Computed values

[PBEsol] Cd5Hg3Se2Te6 [Pmm2], substitutional Sb impurity at the Te site (site 2 of 4), sublattice concentration 1/12 (remark: doubtful): net spin moment of the cell = 0.323 μB, largest spin moment on one atom = 0.050 μB
[PBEsol] La4AuAg2In [R-3m], substitutional Tl impurity at the In site, sublattice concentration 1/4: density of states within about 0.4 eV of the Fermi level = 0.947 states/eV per atom
[r2SCAN] L12 Ni3Fe [Pm-3m], Ga substituting for Ni, 1 in 24: substitution energy = -0.12 eV
[HSE06] PbSnSTe [P-1], substitutional I impurity at the Te site (next to 4 Pb and 2 Sn), sublattice concentration 1/8: calculated widest gap near the Fermi level = 0.227 eV, calculated gap between filled and empty levels = 0.000 eV
[HSE06+D3] MgAu2F8 [C2/m], substitutional S impurity at the F site (site 1 of 3), sublattice concentration 1/24: calculated widest gap near the Fermi level = 2.113 eV, calculated gap between filled and empty levels = 2.113 eV, net spin moment of the cell = 1 μB, largest spin moment on one atom = 0.566 μB
[r2SCAN] Zr2Ta2WC5 [C2/m]: lattice constant a = 5.549 Å, lattice constant b = 3.204 Å, lattice constant c = 13.19 Å
[r2SCAN] Mg2TiCuZn2CdSi2 [Amm2]: volume = 16.3 Å³/atom
[r2SCAN] CoNi2Cu [I4/mmm]: net moment = 0.82 μB/atom
[HSE06] Fr3OI [P6_3/mmc], substitutional H impurity at the O site, sublattice concentration 1/6: calculated widest gap near the Fermi level = 2.237 eV, calculated gap between filled and empty levels = 0.000 eV
[r2SCAN] Ta3B2 [P4/mbm]: density of states within about 0.4 eV of the Fermi level = 0.266 states/eV per atom
[r2SCAN] α-chromium, substitutional Mn, sublattice concentration 1/32 (remark: doubtful: the cells may be in different spin or electronic states, so their differences needn't come from the stated change): substitution energy = -7.90 eV
[PBEsol] Mn5Si3-type Y5Si3, substitutional Be impurity at the Si site, sublattice concentration 1/18: substitution energy = 2.65 eV
[r2SCAN+D3(BJ)] Mo5S3Se7 [Cm], substitutional Te impurity at the S site (site 2 of 3), doped with 16.7% tellurium: calculated widest gap near the Fermi level = 0.988 eV, calculated gap between filled and empty levels = 0.988 eV
[r2SCAN] Ag2Al3 [R-3m], (10-11) surface, 7.6 Å film: calculated band gap = 0.00 eV
[r2SCAN+rVV10] HfNiGe [Pnma], (010) facet, 5.7 Å thick film: density of states within about 0.2 eV of the Fermi level = 0.705 states/eV per atom
[WC] Ga6P2AsSb3 [P1], neutral As-on-Ga antisite (site 5 of 6), 24-atom cell, from the pure elements (remark: doubtful: it includes the strain energy of another functional's geometry): defect formation energy = 1.62 eV